compound	space group	system	measured	theory	remark	effective mass of electrons [m_e]
ScGaO3	No. 12	on the lattice of LuGaO3	-	r²SCAN	-	0.43
GeSi7	No. 160	-	-	LDA	-	0.26
CdZnTe2	No. 156	-3% uniaxial strain along [11-20]	-	PBE	-	0.06
CsCu2I3	No. 63	+0.75% biaxial strain in the (010) plane	-	r²SCAN	-	0.28
CdZnCl2Br2	No. 8	+3% biaxial strain in the (100) plane	-	LDA	-	0.29
SiC	No. 187	+3.6% biaxial strain in the (0001) plane, other dimensions held	unstrained SiC (α, wurtzite, P63mc): electron mass 0.6 m_e	rev-vdW-DF2	-	0.36
Zr2HfO6	P-3m1	at 10 GPa	-	PBE	-	0.86
CrMo3O12	Pm	-	-	PBE	-	1.63
GeSiN2O	P21	+1.5% biaxial strain in the (100) plane	-	r²SCAN	-	0.41
NaBiZr2O6	No. 123	-	-	rSCAN	-	0.44
ZnSiN2	No. 156	-1% uniaxial strain along [0001]	-	LDA	-	0.29
SnBiInTe4	-	nanosheet, +1.5% biaxial strain in its plane	-	TPSS	-	0.28
Li3AgAuCl5	No. 44	-	-	vdW-DF2	-	0.57
cubic perovskite YAlO3	-	-	-	SCAN	-	0.47
Al2B3N3P2	Cm	-	-	LAK	-	0.49
B3P2As	No. 44	-	-	PBEsol+D3(BJ)	doubtful	0.30
Sn2WSiO8	No. 160	at 1 GPa	-	r²SCAN	-	0.71
GeSi7C8	No. 156	+2% uniaxial strain along [0001], other dimensions held	-	rVV10	doubtful: the result may have an error that comes from the set-up or the analysis	0.37
HfZrTi2O8	No. 119	-	-	PBEsol	-	1.26
GeSi3	No. 25	-	-	GFN1-xTB (tight binding)	doubtful: the gap is so narrow that the bands may be inverted	0.33
lonsdaleite (C)	No. 194	-	C (diamond, Fd-3m): electron mass 0.386 m_e (single crystal, conductivity, time-resolved cyclotron resonance)	LDA	-	0.38
Li2TaNbS6	No. 146	-	-	TPSS	-	0.55
CdSnO2	No. 11	at 2 GPa	-	PBE	-	0.43
PbHfO3	No. 99	-	-	rev-vdW-DF2	-	0.31
Cs2PbCdCl6	No. 123	+1% biaxial strain in the (001) plane, other dimensions held	-	WC	-	0.37
Li6NbAsO8	No. 3	+1% uniaxial strain along [010]	-	PBEsol	-	1.38
Sn3Ge5S4Se4	-	sheet, +1% biaxial strain in its plane	-	PBEsol	-	0.18
Sn3SiC4	P-43m	-	-	PBE	-	0.87
Pb2SnTiO6	No. 6	-	-	r²SCAN	-	0.61
Sn2Si3Ge5	No. 5	-	-	GLLB-SC	doubtful	0.27
InAl3P2As2	No. 160	-	-	PBE+D3	-	0.35
YGaN2	No. 26	-	-	PBEsol	-	0.24